Computed values

Within mBJ, Sn4SSeTe2 [R3m] is found to have a calculated bandgap of 0.39 eV.